LAK predicts that B3AlP3As [Pmm2, no. 25] has a ΔE_f of -0.3 eV per atom.
PBEsol predicts that HfZr3Si8 [P-1] has a ΔE_f of -0.7 eV per atom.